Task: estimate the a mean-field microkinetic model on r²SCAN+rVV10//rev-vdW-DF2 (worse than guessing on published processes) result for two-step (AB) thermal ALD of Ir on single-crystal Ir(211), A = Ir(CH2CHCH2)3, B = O3 (doses: 10 Pa for 2 s then 100 Pa for 10 s, with 5 s purges) (remark: this model missed its lab check; every site acts as a step edge in the model; the precursor already loosens a ligand as it lands; the model has no sink for the precursor's carbon, so any that stays limits growth; saturation is unsure, as dense layers rebuild the surface; no growth of Ir, with solid IrO2 favoured; that may be false, as this functional puts deposition too far uphill).
Answer: net Ir growth per cycle (100 °C) 0.00 atoms/nm² and net Ir growth per cycle (200 °C) 0.00 atoms/nm²